Computed values

| Formula | Case | Functional | Remark | Result |
|---|---|---|---|---|
| O_N near the Al2O3/GaN(0001) interface | 0.9 Å into the GaN from interface 1, the Ga face, (0001), of GaN against Al2O3 | HISS | one site in one model; one charge is only metastable; the same calculation in HSE06 missed its lab check | +1/0 CTL relative to the GaN VBM 4.23 eV |
| Ga-vacancy defect near the interface of a pseudomorphically strained Al0.5Ga0.5N epilayer on GaN(0001) | 1.0 Å into the GaN from interface 1, the Ga face, (0001), of GaN against Al0.5Ga0.5N, at a site bonded to 4 N | HISS | one site in one model; a metastable level in HSE06; the defect moves or rebonds away from this site; includes a wider rearrangement of the stack; the same calculation in HSE06 missed its lab check | +3/+2 CTL relative to the GaN VBM 1.42 eV |
| Ga vacancy near the interface of a HfO2 layer on a GaN(0001) substrate | 4.2 Å into the GaN from interface 2, the N face, (000-1), of GaN against HfO2, at a site bonded to 4 N | DFT-r2SCAN | one site in one model; a metastable level in HSE06; the defect moves or rebonds away from this site; the same calculation in HSE06 missed its lab check | +2/+1 CTL relative to the GaN VBM 0.67 eV; +1/0 CTL relative to the GaN VBM 0.12 eV |
| •N≡Ga3 dangling bond with an added F, near the interface of Al2SiO5 on GaN(0001) | 1.2 Å into the GaN from interface 2, the N face, (000-1), of GaN against Al2SiO5 | DFT-r2SCAN | one site in one model; a lower structure may be missing; the passivant doesn't stay bonded at the defect; the defect moves or rebonds away from this site; its depth differs with its charge; the same calculation in HSE06 missed its lab check | -1/-2 CTL relative to the GaN VBM 1.65 eV |
| an N vacancy near the interface of SiO2 on the polar faces of GaN | 3.9 Å into the GaN from interface 1, the Ga face, (0001), of GaN against SiO2 | DFT-HSE06 | one site in one model; a metastable level; this method missed its lab check | +3/+2 CTL relative to the GaN VBM 0.57 eV; +2/+1 CTL relative to the GaN VBM 0.47 eV |
| nitrogen vacancy with an added fluorine atom near the interface of Si3N4 deposited on the polar faces of GaN | 6.0 Å into the GaN from interface 2, the N face, (000-1), of GaN against Si3N4 | HISS | one site in one model; the same calculation in HSE06 missed its lab check | +2/0 CTL relative to the GaN VBM 3.06 eV |
| a Ga vacancy with added 3 H near the interface of pseudomorphic Al0.25Ga0.75N on GaN(0001) | 4.2 Å into the Al0.25Ga0.75N from interface 1, the Ga face, (0001), of GaN against Al0.25Ga0.75N | TASK | one site in one model; one charge is only metastable; the same calculation in HSE06 missed its lab check | +1/0 CTL relative to the GaN VBM -0.01 eV |